Compound  Space group  Case  Theory  Surface energy [J/m²]
orthorhombic Ti₅Ge (100)  No. 65  d_slab = 7.8 Å  PET-MAD-S 1.6 (machine-learned potential)  1.95